DFT results

Formula  Case  Functional  Remark  Isotropic ²⁷Al hyperfine coupling a [MHz]  Axial ²⁷Al hyperfine coupling b (A∥ = a + 2b) [MHz]
theta-Al2O3  oxygen divacancy, charge -1, spin 1/2, on the O site with 3 Al at a mean 1.83 Å and the O site with 3 Al at a mean 1.79 Å, about C1 symmetry, nucleus: Al with 3 O at 1.81 to 1.91 Å, 2.93 Å from the atom with the most spin  HSE06  the isotropic part lacks core polarization  25.3  16.0
2H-AlN  Ca substitutional on Al next to a C substitutional on N, charge +1, spin 1/2, about Cs symmetry, nucleus: Al with 4 N at 1.85 to 1.91 Å, 1.91 Å from the atom with the most spin, mean of 2 alike  r²SCAN on HSE06 geometries  this charge is never the stable one; the isotropic part lacks core polarization  -26.1  0.62